DFT results

Within r2SCAN, an In atom (bonded to 6 O; 3.79 Å from the defect) at an O vacancy (charge 0; the missing O was bonded to 2 In and 2 Zn; nearest metals In at 1.4 Å, Zn at 1.8 Å, In at 2.4 Å, Zn at 2.8 Å and In at 3.8 Å) in amorphous InGaZnO<sub>4</sub> (a-InGaZnO<sub>4</sub>) (remark: such values missed their lab check, which had only other elements; a learned potential made the glass) is found to have a quadrupole coupling C_Q of ¹¹⁵In of 230 MHz and a field-gradient asymmetry η of 0.27.